First-principles data

YbAuIn2 (space group Cmcm), (001) surface, 15.0 Å film by hybrid DFT (HSE06) (remark: doubtful) → N(E) within ~0.2 eV of E_F 0.406 states/eV per atom
V2CoNi2Si4 (space group P3m1) by hybrid DFT (HSE06) → N(E) within ~0.2 eV of E_F 0.272 states/eV per atom, spin polarisation in the vicinity of the Fermi level -63.22 %, largest on-site spin moment 1.082 μB
Ta3Nb2Fe (space group #65) by DFT (PBEsol) → N(E) within ~0.2 eV of E_F 0.880 states/eV per atom, spin polarisation in the vicinity of the Fermi level 1.66 %, G_H 56.78 GPa, polycrystalline Young's modulus (Hill) 156.1 GPa, largest on-site spin moment 0.426 μB, Poisson's ratio ν_H in the Hill approximation 0.374
Ti3Ni, film with its surfaces parallel to the (001) planes, slab thickness of about 8 Å by HISS → N(E) within ~0.2 eV of E_F 0.831 states/eV per atom
MgTaRh2 (space group I4/mmm), (100) surface, 8.4 Å film by DFT (r2SCAN) → N(E) within ~0.2 eV of E_F 0.780 states/eV per atom
CrCo5, film with its surfaces parallel to the (100) planes, ~7 Å slab cut parallel to {110} of the cubic parent structure, with Fe occupying the outermost Co sites by DFT (PBEsol) (remark: doubtful) → N(E) within ~0.2 eV of E_F 1.326 states/eV per atom, spin polarisation in the vicinity of the Fermi level -45.16 %, largest on-site spin moment 2.515 μB
PdNi2Si4 (space group #166), (11-20) surface plane, 9.1 Å thick by N12 → N(E) within ~0.2 eV of E_F 0.331 states/eV per atom
TiB (space group #62), (110) surface plane, 6.8 Å thick by DFT (PBEsol) → N(E) within ~0.2 eV of E_F 0.699 states/eV per atom
Au2ZnGa2 (space group #164), (0001) surface plane, 10.5 Å thick by TASK → N(E) within ~0.2 eV of E_F 0.260 states/eV per atom
WRu2Al (space group #225) by BLYP → N(E) within ~0.2 eV of E_F 1.182 states/eV per atom, mean Fermi velocity ⟨v_F⟩ 2.357 10⁵ m/s
ZrTi3C2S2 (space group #156) by DFT-LDA → N(E) within ~0.2 eV of E_F 0.242 states/eV per atom
Hf2VPt (space group #123) by BLYP → N(E) within ~0.2 eV of E_F 0.992 states/eV per atom, mean Fermi velocity ⟨v_F⟩ 3.644 10⁵ m/s